Cu2PdGeO5 in P2/m; r2SCAN; density: 6.71 g/cm³; energy above competing phases: 66 meV/atom; cohesive energy: 4.36 eV/atom; states at Fermi level: 0.14 per eV per atom
Ti3Cr3Ge2Si in P-62m, (10-10) surface; r2SCAN; surface energy: 2.3 J/m²